Calculated properties

| Compound | System | Theory | Bader effective charge of titanium in the ground state [e] |
|---|---|---|---|
| bare anatase TiO2(101) | surface Ti atom (bonded to 5 O and H; 0.8 Å below the adsorbate-free surface's top heavy atom) beside intact adsorbed SiH3(NiPr2), coverage 0.86 per nm² | r2SCAN on r2SCAN+rVV10 geometries | 2.26 |